Calculated properties

DFT (r2SCAN) gives Zr4RhIr [I422] a nearest neighbours (Zr–Ir) of 2.80 Å and a nearest neighbours (Zr–Rh) of 2.80 Å.